{"compound": "orthorhombic Sc2Se", "space_group": "Pnma", "method": "r2SCAN meta-GGA", "volume per atom [Å³/atom]": 20.5}